First-principles data

Crystal; Case; Theory; Remark; Relative enthalpy ΔH at 298 K (isolated reactants taken as zero) [kJ/mol]
pre-reaction complex of the gas-phase ligand exchange TaH₂(CH₃)Cl₂ + BH₃ → TaH₃Cl₂ + BH₂CH₃; calculated as a singlet; r2SCAN-D4//ωB97X-D3(BJ); not checked against measurements; -169.0
reactant complex of the gas-phase reaction Mo(MeCp)(CO)(NO) + C6H5OH → MoH(OC6H5)(MeCp)(CO)(NO); "singlet; second reactant: a molecular model of a phenolic hydroxyl; surface modeled: an oxidised carbon mask, or a resist"; PW6B95-D3(BJ)//ωB97X-D3(BJ); not checked against measurements; -105.2
the product complex of the gas-phase ligand exchange Mo((CH3)3CN)2(N(CH3)2)2 + AlH(CH3)2 → MoH((CH3)3CN)2(N(CH3)2) + Al(N(CH3)2)(CH3)2; singlet; ωB97M-V//ωB97X-D3(BJ); not checked against measurements; -221.5
intermediate complex in the gas-phase conversion of ZrF₄ and SiHCl₃ into Zr(SiCl₃)F₃ and HF; on the singlet surface, old Zr-F bond retained and new H-F bond formed, other reacting bonds absent; PBE0-D3(BJ)//ωB97X-D3(BJ); not checked against measurements; 165.8
reactant complex of the gas-phase ligand exchange Cu(dmap)2 + AlCl3 → Cu(dmap)Cl + Al(dmap)Cl2; "doublet; dmap: 1-dimethylamino-2-propoxide"; r2SCAN-D4//ωB97X-D3(BJ); not checked against measurements; -243.8
product complex for the gas-phase ligand-exchange reaction WCl₅ + Ga(CH₃)₃ → W(CH₃)Cl₄ + Ga(CH₃)₂Cl; calculated as a doublet; r2SCAN-D4//ωB97X-D3(BJ); "not checked against measurements; strong spin-orbit coupling is left out"; -124.1
product complex for the gas-phase ligand-exchange reaction Rh(CH₃)F₅ + Al(CH₃)₃ → Rh(CH₃)₂F₄ + Al(CH₃)₂F; quartet spin state; PBE0-D3(BJ)//ωB97X-D3(BJ); "not checked against measurements; a species has a lower, rearranged form; a species is a high-lying quartet, not what would really form"; -548.1
reactant complex of the gas-phase oxidative addition Cu(hfac) + H2O → CuH(hfac)(OH); "singlet; hfac: hexafluoroacetylacetonate"; PBE0-D3(BJ)//ωB97X-D3(BJ); not checked against measurements; -77.8
reactant complex of the gas-phase abstraction Cu(P(CH3)3)Cp + OH → Cu(P(CH2)(CH3)2)Cp + H2O; calculated as a doublet; PBE0-D3(BJ)//ωB97X-D3(BJ); not checked against measurements; -168.7
product complex of the gas-phase ligand exchange Rh(hfac)(CO)2 + AlCl3 → RhCl(CO)2 + Al(hfac)Cl2; "singlet; hfac: hexafluoroacetylacetonate"; ωB97M-V//ωB97X-D3(BJ); not checked against measurements; -158.4
the product complex of the gas-phase ligand exchange PtH3F3 + AlH3 → PtH4F2 + AlH2F; triplet; PBE0-D3(BJ)//ωB97X-D3(BJ); "not checked against measurements; a species has a lower, rearranged form; strong spin-orbit coupling is left out"; -647.8
the reactant complex of the gas-phase insertion BCl3 + SiHCl → BCl2SiHCl2; singlet; PBE0-D3(BJ)//ωB97X-D3(BJ); not checked against measurements; -79.6
intermediate of the gas-phase ligand exchange Ni(CH2CHCH2)2 + SiH3N(CH3)2 → Ni(CH2CHCH2)(N(CH3)2) + SiH3CH2CHCH2; singlet, with both the reactant and the product bonds; PBE0-D3(BJ)//ωB97X-D3(BJ); not checked against measurements; 57.3
the reactant complex of the gas-phase protolysis Ti(N(CH3)2)2Cl2 + N2H4 → Ti(N(CH3)2)(NH2NH)Cl2 + HN(CH3)2; singlet; PW6B95-D3(BJ)//ωB97X-D3(BJ); not checked against measurements; -59.8
product complex of the gas-phase protolysis Rh(MeCp)(chd) + CH3CH2OH → Rh(CH3CH2O)(chd) + MeCpH; "singlet; MeCpH: 1-methylcyclopentadiene, chd: 1,3-cyclohexadiene"; ωB97M-V//ωB97X-D3(BJ); not checked against measurements; 90.5
product complex for the gas-phase ligand-exchange reaction GeCl₃CH₃ + Al(CH₃)₃ → GeCl₂(CH₃)₂ + Al(CH₃)₂Cl; calculated as a singlet; ωB97M-V//ωB97X-D3(BJ); not checked against measurements; -156.0